DFT results

1. Os2Ir (C2/m): PBEsol Os-site bond length averaged over the 13 nearest neighbours 2.781 Å